Calculated properties

Compound & Symmetry & System & Functional & Remark & Result \\
\hline
rutile titanium dioxide & P4_2/mnm, no. 136 & Hg on the Ti site (Hg_Ti), total magnetic moment 0 μB for q = 0 and 1 μB for q = -1, metastable configuration at q = 0 & DD-r²SCAN + one-dimensional multiphonon theory with HSE06 coupling & one charge is never the lowest (negative U); depends on the cell's size; the host also self-traps holes; other routes probably dominate; such values missed their lab check badly, and real capture can be far faster & direct multiphonon-emission cross section for valence-band hole capture at 300 K, q = -1 2e-18 cm² \\
β-phase ZrF4(-111) & - & ligand transfer F* + Al(C2H5)3 → C2H5* + AlF(C2H5)2, which hands C2H5 to a top Zr atom (originally bonded to 6 F), A = 1.80 nm² per surface cell & r²SCAN+rVV10 & this method missed its lab check on barriers; a higher saddle may lie on the way; a lower path may exist; a more strongly bound state lies off this path & effective barrier including desorption, defined as the largest rise from any state to a later state 1.20 eV \\
perovskite BaTiO3/CaTiO3 (111) superlattice & - & 1+1 cation planes per period, relaxed, R3 (#146), axes of the pseudocubic cell with a ≤ b ≤ c & PBEsol & the same calculation in PBEsol on the r2SCAN+rVV10 structure missed its lab check & optical dielectric constant ε_opt (E ∥ a) 5.87; b-axis optical permittivity 5.87; cc component of the high-frequency dielectric tensor ε∞ 5.87 \\
clean, distorted cubic TaN(100) surface & - & surface Ta atom (bonded to 5 N, and to Cl of the adsorbate; 0.5 Å below the adsorbate-free surface's top heavy atom; one of 3 alike) beside reacted GaCl3 (split into Cl2Ga (on Ta) and Cl (on Ta)), θ = 0.65 nm⁻² & PBEsol ΔSCF on r²SCAN+rVV10 geometries & its lab check passed, but had no case like this; the thin slab distorts; the surface is metastable, as it has a lower form; the slab is probably too thin, so it may be 0.4 eV off; other products may be lower & tantalum 4f7/2 core-electron binding energy shift (ΔCEBE) from the same level in the substrate -0.04 eV \\